Calculated properties

[PET-OMAD-S (machine-learned potential)] hexagonal close-packed Na: energy relative to the body-centred cubic (bcc) structure = -1.00 meV/atom
[WC] K (Fm-3m) (remark: doubtful: it includes the strain energy of another functional's geometry): energy relative to the body-centred cubic (bcc) structure = 1.91 meV/atom